First-principles data

Formula  Case  Theory  Remark  Initial-state O 1s binding-energy shift (relative to its element's mean in the defect-free film) [eV]  Initial-state O 1s binding-energy shift (relative to the same atom without the defect) [eV]
amorphous InGaZnO4 of low density (5.53 g/cm³)  O atom (bonded to 1 Ga and 2 Zn; 3.92 Å from the defect) at an O vacancy holding two H (charge 0; as two H on metals; the missing O was bonded to 3 In and 1 Ga; nearest metals Ga at 1.9 Å, In at 2.3 Å, In at 2.4 Å, In at 2.8 Å and In at 3.6 Å)  r2SCAN  not checked against measurements; a learned potential made the glass; includes a lasting rearrangement of the glass; with the core hole its sign may differ  -0.25  -0.19